Computed values

HSE06 gives Ca4SrBaP2Sb2 (space group #107) a formation energy of -1.13 eV per atom.
HSE06 gives Mg2Ag3In (space group Cmmm) (remark: doubtful: it includes the strain energy of another functional's geometry) a formation energy of -0.19 eV per atom.
PBEsol gives Ir2LaGe (space group #141) a formation energy of -0.75 eV per atom.
r2SCAN+D3(BJ) gives tetragonal Al3PdCe a formation energy of -0.66 eV per atom.
PBEsol gives PdIrAg6Ru (space group #44) a formation energy of 0.35 eV per atom.
r²SCAN predicts that Ba2Sr2HfTiS8 (space group Amm2) has a formation energy of -2.11 eV per atom.
HSE06 predicts that Cu4ZrMg3 (space group #166) (remark: doubtful: it includes the strain energy of another functional's geometry) has a formation energy of -0.08 eV per atom.
r2SCAN+D3(BJ)-ATM predicts that Y3Sb2Se (space group #164) (remark: doubtful: it includes the strain energy of another functional's geometry) has a formation energy of -1.65 eV per atom.
HSE06 gives GdLuTi4Ir4 (space group Cmmm) a formation energy of -0.92 eV per atom.
r²SCAN predicts that RuCaP (space group #129) has a formation energy of -0.92 eV per atom.
r²SCAN predicts that Mn4IrPt3Sn4 (space group P-43m) has a formation energy of -0.49 eV per atom.
PBEsol gives Al2AuPt (space group #14) (remark: doubtful: it relaxed to a cell whose proportions differ from the given one's by over 8%) a formation energy of -0.70 eV per atom.